formula & space group & case & method & mean nearest-neighbour distance [angstrom] & vertical distance between the film's topmost and bottommost nuclei [angstrom] & minimum atomic pair distance r_min [angstrom] \\
\hline
In2AlSb3(11-20) surface & P3m1 & 9.1-Å-thick slab & DFT (PBEsol) & 2.732 & 7.625 & 2.646 \\